Within r²SCAN, a neutral K vacancy (site 1 of 2) in TlK2SbCl6 (R3) (simulation box of 30 atoms) (remark: doubtful: the moment doesn't fit the electron count, so bands are partly filled on this k-mesh) is found to have a calculated widest gap near the Fermi level of 2.336 eV and a calculated gap between filled and empty levels of 0.000 eV.
Within MACE-MPA-0 (machine-learned potential), NpLi4O5 (I4/m) is found to have a bulk modulus of 80 GPa.